Computed values

r2SCAN meta-GGA run on a-InGaZnO₄ (cooling rate 3 K/ps), O atom (bonded to 1 In, 1 Ga and 1 Zn; 3.06 Å from the defect) at an O vacancy (charge +2; the missing O was bonded to 3 In; nearest metals In at 2.2 Å, In at 2.3 Å, In at 2.4 Å, Zn at 2.8 Å and Ga at 3.4 Å) (remark: not checked against measurements; a learned potential made the glass; includes a lasting rearrangement of the glass; without the cell's charged background, about 0.2 eV higher per unit of positive charge; with the core hole its sign may differ) finished: initial-state O 1s core-level shift (CLS) from the mean O binding energy in the defect-free film = -0.14 eV, O 1s binding energy shift in the initial-state approximation, relative to the same atom without the defect = 0.15 eV